Computed values

HSE06@PBE run on Zn4S2SeTe in P3m1, 20% unlike-species pairs, P3m1 ordering finished: theoretical bandgap energy = 1.1 eV
r²SCAN run on Ta2TiHfSi8 in Pm finished: average volume per atom = 15 A^3/atom
GGA-PBEsol run on Nb2VCN2 in P-6m2, in the TaNb2CN2 lattice finished: theoretical bandgap energy = 0.0 eV
PBE0 run on SnGeBi4Te8 in C2/m finished: theoretical smallest valence-to-conduction band gap at the same k-point = 1.318 eV
GGA-PBEsol run on MoWO6 in Cmcm, 100% unlike-species pairs, Cmcm ordering (remark: doubtful: it includes the strain energy of another functional's geometry) finished: E − E(Pmm2 ordering) = 2.741 meV atom⁻¹
HSEsol run on TiSi2C3 in I-4m2, +2% (001) biaxial strain, out-of-plane dimension fixed finished: theoretical bandgap energy = 1.6 eV
DFT-LDA run on Sn2SiGe3 in Cm, +1% uniaxial deformation along [010] finished: near-Fermi-level density of states (DOS, window half-width ≈ 0.4 eV) = 0.104 states/eV per atom
rev-vdW-DF2 run on ReMoSe4 in Cm, -3.6% uniaxial deformation along [100] finished: longest Re–neighbour distance in the first coordination sphere = 2.546 Å, average lateral strain = 0.573 %